Q: What does optPBE-vdW give for Ag1 Mg2 Si1 Sr1 [I4mm]?
A: The V/N is 23.9 Å³/atom.

Task: estimate the DFT-PBEsol result for In2 Ru8 Sc5 Ti1 [P2/m].
Answer: formation energy from the elements -0.42 eV atom⁻¹

Task: estimate the MVS result for Lu2 Se7 Si2 [C2/m].
Answer: theoretical direct band gap 1.891 eV

Task: estimate the DFT-HSE06 result for Sb1 Sc4 Te4 [C2/m] (+2% strain along [001], no Poisson relaxation).
Answer: theoretical bandgap energy 0.00 eV

Task: estimate the DFT-PBEsol result for Ge1 Mo3 Nb3 Pb1 [R3].
Answer: formation energy from the elements -0.07 eV atom⁻¹

Q: What does DFT-HSE06 give for Ca4Zr4O11 [Amm2] (on the lattice of Sr4Zr4O11)?
A: The theoretical direct band gap is 1.294 eV.

Task: estimate the rev-vdW-DF2 result for Mo1 S4 Ta1 [P$\bar{6}$m2] (-1.5% strain along [0001], no Poisson relaxation).
Answer: average DOS within approximately ±0.2 eV of the Fermi level 0.411 states/eV per atom

Q: What does LDA (VWN) give for Pt3 Rh1 Si4 Sr2 [P$\bar{4}$m2]?
A: The average DOS within approximately ±0.2 eV of the Fermi level is 0.490 states/eV per atom.